| compound | space group | theory | remark | formation energy per atom [eV per atom] | measured |
|---|---|---|---|---|---|
| Al₂In₂AsP₃ | P3m1, No. 156 | LAK | - | -0.53 | - |
| TaNbMoRh intermetallic | F4̄3m, No. 216 | RPA@r2SCAN | - | -0.26 | - |
| FeSi-type CrSi | - | MACE-MPA-0 (machine-learned potential) | - | -0.31 | formation enthalpy = -53.6 kJ/mol |
| Cd4S3Te | P-4m2 | DFT-PBEsol | - | -0.55 | - |
| Mg₂ZnO₃ (magnesium zinc oxide) | P4/nmm, No. 129 | hybrid DFT (HSE06) | doubtful: it includes the strain energy of another functional's geometry | -2.38 | - |
| In₅P₃AsSb | R3m, No. 160 | MS1 | doubtful: it includes the strain energy of another functional's geometry | -0.19 | - |
| Al₂Ga₄PSb₅ | P3m1, No. 156 | DFT (r2SCAN) | - | -0.24 | - |
| Sr₂MgAg intermetallic | P4mm, No. 99 | hybrid DFT (HSE06) | - | -0.09 | - |
| Mo₂S₂SeTe | Cm, No. 8 | r2SCAN+D3(BJ) | - | -0.77 | - |
| Zn₃BiI₃ (zinc bismuth iodide) | Pm, No. 6 | PET-OMat-S (machine-learned potential) | - | -0.41 | - |
| Ta3NbV2C6 | P4mm | DFT (r2SCAN) | - | -0.64 | - |
| BaNiRhGe₂ (barium nickel rhodium germanide) | I4̄m2, No. 119 | optB86b-vdW | - | -0.59 | - |
| Cu2GaScS4 | I-42m | DFT (LDA) | - | -0.97 | - |
| PdCuIn₂ intermetallic | P4/mmm, No. 123 | DFT (LDA) | - | -0.23 | - |
| Zr3AgZn2 | P4/mmm | rev-vdW-DF2 | doubtful: it includes the strain energy of another functional's geometry | -0.21 | - |
| LaOs₂Al₂B (lanthanum osmium aluminum boride) | P4/mmm, No. 123 | SCAN | doubtful: it includes the strain energy of another functional's geometry | -0.62 | - |
| LaZnAl | Ima2 | hybrid DFT (HSE06) | doubtful: it includes the strain energy of another functional's geometry | -0.50 | - |
| HfIr2Zn | P4/mmm | DFT (r2SCAN) | - | -0.78 | - |
| CaBaSbBr | R3̄m, No. 166 | DFT (r2SCAN) | - | -1.80 | - |
| Rb2Au2SeS3 | Amm2 | DFT (r2SCAN) | - | -0.72 | - |
| YBiO2Se | Cmcm | MACE-MPA-0 (machine-learned potential) | - | -2.12 | - |
| Ti₄La₄SiGeO₁₈ | Cm, No. 8 | hybrid DFT (HSE06) | - | -3.25 | - |
| MgGe₃S₂Se₂ | R3̄m, No. 166 | DFT (LDA) | doubtful: it includes the strain energy of another functional's geometry | -0.55 | - |
| Cs5CuO2Te | P4/mmm | DFT (r2SCAN) | - | -1.20 | - |
| Sc₄S₄TeSe | Imm2, No. 44 | DFT-PBEsol | - | -1.44 | - |
| GaHf₄GeC₂ | P6̄m2, No. 187 | DFT-PBEsol | - | -0.86 | - |
| GePb₄C₄Sn | I4̄, No. 82 | PET-OMAD-S (machine-learned potential) | - | 1.19 | - |
| AlLaPt intermetallic | P4/nmm, No. 129 | rVV10 | - | -1.00 | - |
| W₂HfSi₂C₅ | R3m, No. 160 | r2SCAN+SOC | - | 0.17 | - |
| HgGa₇ intermetallic | Fm3̄m, No. 225 | DFT (LDA) | - | 0.04 | - |
| TaMoRu₃Ag₃ intermetallic | P6̄m2, No. 187 | rev-vdW-DF2 | - | 0.29 | - |
| TiMo₂NbC₄ (titanium molybdenum niobium carbide) | Pmm2, No. 25 | MACE-MPA-0 (machine-learned potential) | - | -0.36 | - |